1. antipolar orthorhombic (Pbca) HfO2 with Al on 12.5% of the cation sites and W on 6.25% of the cation sites, stress-free, one quasi-random Hf26Al4W2O64 cell: r²SCAN (remark: not checked against measurements) calculated band gap (counting any defect levels) 2.7 eV
2. w-ZnO with 2.08% Sn and 2.08% compensating vacancies on the cation sublattice, σ = 0, single SQS configuration, Zn46SnO48: GGA-PBEsol (remark: the same calculation in HSE06 missed its lab check) calculated band gap (counting any defect levels) 0.4 eV
3. polar orthorhombic (Pca21) ZrO2 with N on 1.56% of the anion sites and H on 1.56% of the anion sites, Zr32O62NH supercell, cell shape and volume relaxed to zero stress: HSE (remark: not checked against measurements) calculated band gap (counting any defect levels) 5.0 eV
4. antipolar orthorhombic Pbca ZrO2 with a europium cation fraction of 6.25% and a compensating oxygen-vacancy concentration of 1.56% of O sites, σ = 0, single SQS configuration, Zr30Eu2O63: HSE06 on r2SCAN+rVV10 geometries (remark: not checked against measurements; 4f levels left out) calculated band gap (counting any defect levels) 4.9 eV
5. Ga/La co-doped zinc-blende AlN (8.33% Ga and 8.33% La, as fractions of cation sites), σ = 0, single SQS configuration, Al40Ga4La4N48: r²SCAN (remark: the same calculation in HSE06 missed its lab check) calculated band gap (counting any defect levels) 3.1 eV
6. monoclinic (P21/c) HfO2 where La occupies 3.12% of the cation sites and H occupies 1.56% of the anion sites, σ = 0, single SQS configuration, Hf31LaO63H: r²SCAN (remark: not checked against measurements) calculated band gap (counting any defect levels) 4.6 eV
7. polar orthorhombic (Pca21) HfO2 with Ba on 6.25% of the cation sites and W on 6.25% of the cation sites, stress-free, one quasi-random Hf28Ba2W2O64 cell, uniform polarization reversal with the polar and spacer layers swapping roles: HSE06 on r2SCAN+rVV10 geometries (remark: another path to the same state is lower) calculated band gap (at the transition state) 4.1 eV
8. wurtzite AlN with Li on 2.08% of the cation sites and Si on 4.17% of the cation sites, stress-free, one quasi-random Al45Si2LiN48 cell, uniform polarization reversal through the layered hexagonal structure: HSE06 on r2SCAN+rVV10 geometries calculated band gap (at the transition state) 4.6 eV
9. polar orthorhombic (Pca21) Hf0.5Zr0.5O2 with Gd on 12.5% of the cation sites and compensating vacancies on 3.12% of the O sites, (001) film at -2% biaxial strain, one quasi-random Hf14Zr14Gd4O62 cell, lowest unconstrained path found for polarization reversal in 32 formula units: HSE06 on r2SCAN+rVV10 geometries (remark: 4f levels left out) calculated band gap (at the transition state) 5.1 eV
10. antipolar orthorhombic (Pbca) Hf0.5Zr0.5O2 with Be on 3.12% of the cation sites and compensating vacancies on 1.56% of the O sites, clamped to the polar phase's (111) plane at +2% biaxial strain, in its own lowest orientation, one quasi-random Zr16Hf15BeO63 cell: r²SCAN (remark: not checked against measurements) calculated band gap (counting any defect levels) 4.3 eV
11. antiparallel bilayer of Sb2Te3 in AbCaB CbAcB stacking, stacking written from the bottom layer up, anion sites capitalized: r2SCAN+rVV10 (remark: not checked against measurements) calculated band gap 0.6 eV
12. In/La co-doped zinc-blende AlN (12.5% In and 12.5% La, as fractions of cation sites), σ = 0, single SQS configuration, Al36In6La6N48: LDA (remark: the same calculation in HSE06 missed its lab check) calculated band gap (counting any defect levels) 1.9 eV